First-principles data

[r2SCAN] CsAgSnCl6 (P312, No. 149), [11-20], [1-100] shear strain component = +2.25%: calculated smallest direct gap = 2.293 eV